DFT results

| Formula | Symmetry | Theory | μ_0M_s [T] | Spin polarisation at the Fermi level [%] |
|---|---|---|---|---|
| Na4InNp3S8 | R-3m | r2SCAN | 0.37 | 82 |